DFT results

[LDA on r2SCAN+rVV10 geometries] proton sitting on O at the 180° domain wall parallel to (100) in the polar orthorhombic Pca2₁ phase of HfO2, same tetragonal distortion in both domains, no polar-layer offset, q = +1, defect at nonpolar parent coordinates (0.25, 0.75, 0.25), 3-coordinate O site, 51 Å² of DW per defect, DW motion without O leaving its cation tetrahedron (remark: not checked against measurements; the fixed cell favours places midway through a step; depends on the cell's width; a lower path may be missing; uncorrected for its images' field, which can attract the wall): E_a for the wall step through the defect, easier direction = 0.558 eV, energy barrier for the domain wall to step through the defect in the harder direction = 0.563 eV, overall DW propagation barrier across the defect site (easier direction) = 0.577 eV, ΔE_barrier for the DW to pass the defect, overall, harder direction = 0.597 eV
[r2SCAN] amorphous mixed oxide of indium, gallium and zinc in the atomic proportions 1:3:2, O atom (bonded to 2 In, 1 Ga and 1 Zn; 3.31 Å from the defect) at interstitial H (charge -1; as a hydroxyl; nearest metals Ga at 2.4 Å, Ga at 2.4 Å, In at 2.6 Å, In at 2.6 Å and Ga at 3.0 Å) (remark: such values missed their lab check; a learned potential made the glass; it may ionize in a larger cell; metals trap two of the electrons, and in HSE06 such forms are almost never as stable as charge +1): ¹⁷O QCC (C_Q) = 4.02 MHz, EFG asymmetry parameter η = 0.12
[DD-r2SCAN] w-aluminium nitride, Ta(Al), lowest-energy structure taken separately for each charge (remark: not checked against measurements): relaxation volume of the defect with charge +1, electron chemical potential at the VBM = 6.4 Å3, Ω_rel for q = +1 with E_F at the conduction-band minimum = 13.4 Å3, sensitivity of the defect formation energy to biaxial tensile strain in the (001) plane, charge state +1, electron chemical potential at the VBM = -113 meV/%, strain derivative of the defect formation energy for uniaxial stress along [100] (tensile strain positive), charge state +1, E_F at the VBM, minimum over defect orientations = -61 meV/%, max ∂E_form/∂ε for [100] uniaxial stress, tension positive, maximum taken over orientations, charge state q = +1, ε_F = VBM = -30 meV/%
[r2SCAN on HSE06 geometries] alpha-quartz silicon dioxide, B(Si)–P(Si), charge -1, spin 1/2, about C1 symmetry, nucleus: B with 4 O at 1.46 to 1.49 Å, part of the defect, 2.83 Å from the atom with the most spin (remark: this charge is never the stable one; in a test radical the isotropic part was over 25% off the all-electron value): a_iso(¹¹B) = -5.71 MHz, A_dip(¹¹B) (A∥ = A_iso + 2A_dip) = 1.28 MHz
[transition-state theory on HSE06-D3(BJ)//r2SCAN+rVV10] H-covered Ge(001)-2×1, reaction Ge2H6(g) + H* → GeH3* + GeH4(g) (exchange with a surface group; the molecule's Ge atom gives one of its own H atoms to the leaving group, and takes the surface's) at a surface Ge atom, 2.56 nm² cell (remark: not checked against measurements): lg(r/s⁻¹) per free surface site, gas → TS, 1 Torr, 300 °C = -7.0, lg(r/s⁻¹) per free surface site, gas → TS, 1 Torr, 400 °C = -5.5, lg(r/s⁻¹) per free surface site, gas → TS, 1 Torr, 500 °C = -4.3, lg(k/s⁻¹), adsorbed state → TS, at 300 °C = -0.7, lg(k/s⁻¹), adsorbed state → TS, at 400 °C = 1.5, lg(k/s⁻¹), adsorbed state → TS, at 500 °C = 3.1
[HSE06] oxygen vacancy (V_O) in amorphous indium gallium oxide with In:Ga = 1:5, average of 10 sites, O surrounded by 1 In + 2 Ga (remark: a learned potential made the glass; not checked against measurements; the RPA puts such levels lower in energy): (+2/0) charge transition level below the conduction band minimum, after any downhill hop in each charge state = 0.00 eV
[rev-vdW-DF2] CH3CHCH* → CH2CHCH* + H* on the Si-terminated C54-TiSi2(111) surface (remark: this method missed its lab check): forward activation barrier from the adsorbed reactant = 1.24 eV
[HISS] monoclinic ZrO2 (P21/c), Mo on Zr's site, net spin 2 μB at charge 0 and 3 μB at charge -1 (remark: such barriers missed their lab check, and real ones can be far lower): nonradiative electron capture barrier in the Marcus approximation, charge state 0 before capture = 0.03 eV
[rev-vdW-DF2] carbon ingress at the Co/Si-terminated (110) face of CoSi2, C at 1.2 at./nm², from its strongest binding site on the surface to its strongest within 2.15 Å below it (remark: not checked against measurements; a lower route may have been missed): overall activation energy (no ZPE) = 0.70 eV, zero-point energy correction to the barrier = -0.04 eV, pre-exponential factor at 300 °C = 9e+12 s⁻¹
[rev-vdW-DF2//r2SCAN+rVV10] otherwise H-covered Si(001)-2×1, with one Ga atom in the nearest like top site that isn't bonded to the site, reaction SiH2Cl2(g) → SiH2Cl* + Cl* (dissociative adsorption) at the two atoms of one dimer (bare Si and bare Si), no H on Ga, 2.36 nm² cell (remark: r2SCAN+rVV10 missed its lab check on barriers): E_a (relative to the adsorbed state) = 0.12 eV, apparent barrier referenced to separated reactants = -0.36 eV, E_a,rev = 1.91 eV, ΔE‡_overall, largest rise from any state to a subsequent one = 0.12 eV
[PBEsol] aluminum-doped ZrO2 in the polar Pca2_1 phase, Al on 6.25% of cation sites with compensating V_O on 1.56% of O sites, lattice-matched to the polar phase's (001) plane under 0% biaxial strain, own minimum-energy orientation, cation disorder from a single Zr30Al2O63 SQS (remark: not checked against measurements): smallest of the three pseudocubic lattice parameters = 5.033 Å, pseudocubic lattice parameter b_pc, with a_pc ≤ b_pc ≤ c_pc = 5.058 Å, long-axis lattice parameter of the pseudocubic cell = 5.241 Å
[r2SCAN ΔSCF on r2SCAN+rVV10 geometries] clean Rh(111), C atom (bonded to 3 H and N; one of 8 alike) of intact adsorbed Sn(NMe2)4, surface coverage 1.01 nm⁻² (remark: not checked against measurements; partly dissociated, with a bond stretched by over 18%; at best metastable, as a reacted form is lower; the hole is probably overscreened in this small cell; a charge-transfer final state, so the main line may lie higher): vacuum-referenced C 1s binding-energy shift (using the adsorbate-free surface work function) relative to C bonded to 3 H and N in gaseous Sn(NMe2)4 = -0.66 eV, final-state (screening) part of the C 1s shift (relative to C bonded to 3 H and N in gaseous Sn(NMe2)4, after adding the adsorbate-free surface's work function) = -1.60 eV
[rev-vdW-DF2] elementary step SiH2Cl2* → SiHCl2* + H* at the Si/Ti-terminated (0001) surface of Ti5Si3 (remark: not checked against measurements; the program warned about an electronic state): reaction energy relative to isolated adsorbed species, without coadsorbate interactions = -1.22 eV
[r2SCAN + transition-state theory] oxygen vacancy in 5:1:3 amorphous In-Ga-Zn oxide (In:Ga:Zn cation ratio), S5 (168-atom structural model) (remark: a learned potential made the glass; not checked against measurements): log10 D (cm²/s) at 100 °C, E_F at the CBM, with trapping in charge state 0 = -20.2, log10 D (cm²/s) at 200 °C, E_F at the CBM, with trapping in charge state 0 = -16.2, log10 D (cm²/s) at 300 °C, E_F at the CBM, with trapping in charge state 0 = -13.6, log10 D (cm²/s) at 400 °C, E_F at the CBM, with trapping in charge state 0 = -11.8
[LAK on r2SCAN geometries] amorphous In-Ga-Zn oxide (In:Ga:Zn = 5:1:6), O atom (bonded to 2 In and 2 Zn; 2.52 Å from the defect) at an O vacancy (charge 0; the missing O was bonded to 2 In and 2 Zn; nearest metals In at 1.6 Å, Zn at 1.8 Å, Zn at 2.1 Å, In at 2.3 Å and Ga at 3.7 Å) (remark: such values missed their lab check; a learned potential made the glass): ¹⁷O QCC (C_Q) = -2.28 MHz
[rev-vdW-DF2//r2SCAN+rVV10] bare Cu(111), reaction Si2Cl6 → Si2Cl5* + Cl* at a full inhibitor layer of butanethiol (bound by BuSH → C4H9S* + ½ H2; 6.1 per nm²), less one molecule per cell,, 1.48 nm² cell (remark: not checked against measurements; the inhibitors move aside, over an unknown barrier): transition-state energy referenced to the reactants at infinite separation = 1.45 eV, activation energy E_a referenced to the adsorbed state = 1.99 eV, transition-state energy difference between the inhibited and uninhibited surfaces (inhibited − uninhibited, each at its best site) = 1.19 eV, reaction energy to the adsorbed products, relative to the separated reactants = 1.33 eV
[r2SCAN] an O vacancy with added 2 H near the interface of amorphous Al2O3 on β-Ga2O3(-201), 1.1 Å into the amorphous Al2O3 from interface 1 (remark: one site in one model; a lower structure may be missing; the passivant doesn't stay bonded at the defect; a nearby site is lower; a lower state of another sort isn't counted; includes a wider rearrangement of the stack; its depth differs with its charge; not checked against measurements): binding energy (positive if bound) relative to 2 separate atoms of interstitial H 5.3 Å into the amorphous Al2O3 (Fermi level at the VBM of β-Ga2O3) = -3.61 eV
[rev-vdW-DF2] adsorbed SiBrN(CH3)2 on Si-terminated tetragonal WSi2(112) (remark: this method missed its lab check): formation energy w.r.t. CH4(g), NH3(g), SiH4(g), HBr(g) and H2(g) = -0.62 eV
[PBEsol] titanium trialuminide (Al3Ti) (I4/mmm, #139), Al randomly substituted for Ti, D0_22 phase, defects on 48% of Ti sites, or 12.0 per 100 total sites (remark: a cell changed shape, which a film might not allow): closest Ti···Ti contact = 3.77 Å, smallest separation between any titanium atom and its nearest aluminum neighbour = 2.69 Å, closest Al···Al contact = 2.68 Å
[LAK on r2SCAN geometries] amorphous mixed oxide of indium, gallium and zinc in the atomic proportions 2:3:1, O atom (bonded to 3 Ga; 2.77 Å from the defect) at an O vacancy (charge 0; the missing O was bonded to 1 In and 2 Ga; nearest metals Ga at 1.5 Å, Ga at 1.5 Å, In at 2.3 Å, Ga at 2.7 Å and Ga at 3.5 Å) (remark: such values missed their lab check; a learned potential made the glass): ¹⁷O QCC (C_Q) = 4.91 MHz
[r2SCAN-D4//ωB97X-D3(BJ)] the gas-phase dissociative electron attachment e⁻ + BCl2(acac) → BCl(acac) + Cl⁻, acac: acetylacetonato (remark: not checked against measurements): minimum energy thermochemically required for the reaction at 0 K = -0.28 eV
[B3LYP-D4/C-PCM] intermediate in the aqueous cleavage of the Si-O bond of Si(CH3)2F-OSiH3 (a cluster model of a low-k organosilicate) by F⁻, 3 further explicit waters, etchant at 1 mol/L, associative path; at this point: adduct: distance between the central Si and the leaving O = 1.681 Å
[r2SCAN ΔSCF] amorphous In-Ga-Zn oxide (In:Ga:Zn = 10:1:1), Ga atom (with a share of the trapped electrons; neighbours O at 1.84, 1.88 and 1.91 Å; nearest metal In at 2.86 Å; 1.61 Å from the defect) at an O vacancy holding one H (charge -1; as H on metal; the missing O was bonded to 3 In; nearest metals Ga at 1.6 Å, In at 2.1 Å, In at 2.1 Å, In at 2.2 Å and In at 3.9 Å) (remark: not checked against measurements; a learned potential made the glass; it may ionize in a larger cell; metals trap two of the electrons, and in HSE06 such forms are almost never as stable as charge +1; without the cell's charged background, about 0.2 eV higher per unit of positive charge): Ga 2p core-level shift (CLS) from the mean Ga binding energy in the pristine film = -0.38 eV
[a collision-limit estimate on ωB97M-V//PBE0-D3(BJ)] the gas-phase reaction MgClBr → MgCl + Br (remark: not checked against measurements): log10 of an upper bound on the high-pressure rate constant in s⁻¹ at 200 °C = -27.7, log10 of an upper bound on the high-pressure rate constant in s⁻¹ at 300 °C = -20.0, log10 of an upper bound on the high-pressure rate constant in s⁻¹ at 400 °C = -14.6